DFT results

rev-vdW-DF2//r2SCAN+rVV10 run on bare Mo(110), MoCl5 adsorbed on a full inhibitor layer of tris(dimethylamino)(methyl)silane (bound by SiMe(NMe2)3 → SiC5H15N2* + C2H6N*; 1.3 per nm²), less one molecule per cell,, 1.54 nm² cell (remark: not checked against measurements; its electronic state is in doubt) finished: adsorption energy for molecular (undissociated) adsorption, negative if favorable = -6.71 eV
r2SCAN+rVV10 run on clean TiN(100) surface, isopropoxodimethylaluminium adsorbed, surface cell area 1.16 nm² (remark: not checked against measurements) finished: adsorption energy for molecular (undissociated) adsorption, negative if favorable = -2.89 eV
optB88-vdW//r2SCAN+rVV10 run on a-InGaZnO4 with an OH site density of 6.9 sites/nm², HfCl4 adsorbed on a full inhibitor layer of (dimethylamino)trimethylsilane (bound by SiMe3(NMe2) + H* → SiC3H9* + C2H7N; 3.4 per nm²), surface cell area 1.16 nm² (remark: not checked against measurements; one patch of a glass that a learned potential made; the slab has a lower form) finished: adsorption energy for molecular (undissociated) adsorption, negative if favorable = -0.49 eV
r2SCAN+rVV10 run on clean W(110), Mo(CO)6 adsorbed on a full inhibitor layer of butyl(dimethylamino)dimethylsilane (bound by SiMe2(nBu)(NMe2) → SiC8H20N* + ½ H2; 2.0 per nm²), surface cell area 1.48 nm² (remark: not checked against measurements; it binds more strongly between the inhibitors) finished: adsorption energy for molecular (undissociated) adsorption, negative if favorable = -0.57 eV
HSE06-D3(BJ)//r2SCAN+rVV10 run on β-Si3N4(0001) terminated with 6.0 Cl/nm² and 6.0 NH/nm², (dimethylamino)trimethylsilane adsorbed, surface cell area 1.50 nm² (remark: not checked against measurements) finished: adsorption energy for molecular (undissociated) adsorption, negative if favorable = -0.49 eV
optB88-vdW//r2SCAN+rVV10 run on methylated amorphous SiO2 with 2.8 × 10¹⁴ Si-CH3/cm² and 1.4 × 10¹⁴ OH/cm² (SiOCH model), (ethylcyclopentadienyl)(pyrrolyl)ruthenium adsorbed on a full inhibitor layer of (dimethylamino)trimethylsilane (bound by SiMe3(NMe2) + H* → SiC3H9* + C2H7N; 0.7 per nm²), surface cell area 1.45 nm² (remark: not checked against measurements; one patch of a glass that a learned potential made; the slab may have a lower form) finished: adsorption energy for molecular (undissociated) adsorption, negative if favorable = -0.92 eV
rev-vdW-DF2//r2SCAN+rVV10 run on a-Al2O3 with an OH site density of 7.2 sites/nm², MoCl5 adsorbed on a full inhibitor layer of bis(dimethylamino)dimethylsilane (bound by SiMe2(NMe2)2 + H* → SiC4H12N* + C2H7N; 1.8 per nm²), less one molecule per cell,, surface cell area 1.11 nm² (remark: not checked against measurements; one patch of a glass that a learned potential made; the slab has a lower form) finished: adsorption energy for molecular (undissociated) adsorption, negative if favorable = -1.49 eV
r2SCAN+rVV10 run on a-Ta2O5 with an OH site density of 4.7 sites/nm², bis(dimethylamino)dimethylsilane adsorbed, surface cell area 1.27 nm² (remark: not checked against measurements; one patch of a glass that a learned potential made; the slab has a lower form) finished: adsorption energy for molecular (undissociated) adsorption, negative if favorable = -1.42 eV
rev-vdW-DF2//r2SCAN+rVV10 run on silicon (100) surface, 2×1 dimer reconstruction, with one chlorine atom on each dimer atom, AsH3 adsorbed, surface cell area 1.18 nm² (remark: not checked against measurements) finished: adsorption energy for molecular (undissociated) adsorption, negative if favorable = -0.14 eV
rev-vdW-DF2//r2SCAN+rVV10 run on a-HfO2 with an OH site density of 6.7 sites/nm², (cyclopentadienyl)tris(dimethylamido)hafnium adsorbed on a full inhibitor layer of acetic acid (bound by AcOH + OH* → C2H3O2* + H2O; 6.7 per nm²), surface cell area 1.19 nm² (remark: not checked against measurements; one patch of a glass that a learned potential made) finished: adsorption energy for molecular (undissociated) adsorption, negative if favorable = -0.80 eV
r2SCAN+rVV10 run on clean Ru(0001), hexanethiol adsorbed, surface cell area 1.01 nm² finished: adsorption energy for molecular (undissociated) adsorption, negative if favorable = -2.33 eV
rev-vdW-DF2//r2SCAN+rVV10 run on wurtzite CoO(0001) with 5.7 bridging OH per nm² (a model of native cobalt oxide), tricarbonyl(trimethylenemethane)ruthenium adsorbed on a full inhibitor layer of acetylacetone (enol) (bound by Hacac + OH* → C5H7O2* + H2O; 2.8 per nm²), surface cell area 1.40 nm² (remark: not checked against measurements; this method nearly closes the oxide's gap) finished: adsorption energy for molecular (undissociated) adsorption, negative if favorable = -0.51 eV